Computed values

amorphous SiO2 with 4.1 OH per nm², etch step (*O)2Si(OH)2 + H2O(g) + H2O(g) → (*O)Si(OH)3 + *OH + H2O(g) (H2O breaking the Si-O back bond, with a second H2O as the proton's relay), at a site where one Si atom starts bonded to O at 1.60, O at 1.63, O at 1.64, O at 1.64 Å, 1.45 nm² cell by HSE06-D3(BJ)//r2SCAN+rVV10 (remark: not checked against measurements; one patch of a glass that a learned potential made; one site of one small amorphous model; the surface is metastable, as it has a lower form) -> total adsorption energy of both molecules before reaction, negative if bound -1.28 eV
Si(111):H with one H per top Si, etch step (*Si)SiCl3 + HF(g) + H2O(g) → *SiH + H2O(g) + SiCl3F(g) (HF breaking the last Si-Si back bond, with H2O as the proton's relay), in-plane supercell area: 1.15 nm2 by RPBE//r2SCAN+rVV10 (remark: not checked against measurements) -> total adsorption energy of both molecules before reaction, negative if bound -0.25 eV, ΔE (separated reactants → separated products) -1.42 eV, energy change from the separated reactants to the products as adsorbed, desorption not included -1.23 eV, E$_{des}$,total (both gaseous products) -0.19 eV